First-principles data

In₃GaAl₄Sb₃As₅ in Pm | r2SCAN50 (remark: doubtful: it includes the strain energy of another functional's geometry) | energy of mixing from In3GaAl4Sb8 and In3GaAl4As8 in the Pm structure: 25.52 meV/atom